the gas-phase dissociative ionization e⁻ + InHCl2 → InCl2⁺ + H + 2 e⁻
functional: CCSD(T)//ωB97X-D3(BJ)
remark: not checked against measurements
reaction threshold energy from thermochemistry at 0 K: 11.00 eV